Task: estimate the r2SCAN+U result for Ca2FeIrO6 (P21/c).
Answer: formation enthalpy -2.2 eV atom⁻¹

Task: estimate the r2SCAN+rVV10 result for UOAt (P4/nmm).
Answer: local magnetic moment on U 2.36 Bohr magnetons